{"formula": "CaTiF5", "sg": "C2/c", "xc": "DFT-HSE06", "theoretical band gap E_g [eV]": 3.33}
{"formula": "FeCoIrAl", "sg": "F-43m", "xc": "DFT-r2SCAN", "theoretical band gap E_g [eV]": 0.00}
{"formula": "orthorhombic Mo2FeB2", "sg": "Pbam, orthorhombic", "xc": "DFT-r2SCAN", "theoretical band gap E_g [eV]": 0.00}
{"formula": "Hf7O11N2", "sg": "P1", "xc": "DFT-PBE", "theoretical band gap E_g [eV]": 3.61}
{"formula": "LuCl2F", "sg": "Immm", "xc": "optB86b-vdW", "theoretical band gap E_g [eV]": 4.44}
{"formula": "cubic CsNbCl6", "sg": "F-43m, cubic", "case": "start: r²SCAN", "xc": "GW (G0W0@r2SCAN)", "theoretical band gap E_g [eV]": 4.59}
{"formula": "orthorhombic PtF4", "sg": "Fdd2, orthorhombic", "xc": "r2SCAN+rVV10", "theoretical band gap E_g [eV]": 1.87}
{"formula": "orthorhombic Th2N2Te3", "sg": "Immm, orthorhombic", "xc": "DFT-HSE06", "theoretical band gap E_g [eV]": 0.30}